r2SCAN gives ZrFeAs2 (space group P4/nmm) a mean atoms-in-molecules (AIM) charge on Zr of 1.65 e, a mean atoms-in-molecules (AIM) charge on Fe of 0.30 e and a mean atoms-in-molecules (AIM) charge on As of -0.98 e.
r2SCAN gives Ir₁₂VHf₃ (space group P4/mmm, no. 123) a mean atoms-in-molecules (AIM) charge on Hf of 1.90 e, a mean atoms-in-molecules (AIM) charge on V of 1.42 e and a mean atoms-in-molecules (AIM) charge on Ir of -0.59 e.
r2SCAN gives Ga₄Ir₃Sr (space group P4/mmm, no. 123) a mean atoms-in-molecules (AIM) charge on Sr of 1.42 e, a mean atoms-in-molecules (AIM) charge on Ir of -1.27 e and a mean atoms-in-molecules (AIM) charge on Ga of 0.59 e.
r2SCAN+rVV10 gives VN3S2Br2 (space group P-1) a mean atoms-in-molecules (AIM) charge on V of 1.89 e, a mean atoms-in-molecules (AIM) charge on N of -1.39 e, a mean atoms-in-molecules (AIM) charge on S of 1.65 e and a mean atoms-in-molecules (AIM) charge on Br of -0.51 e.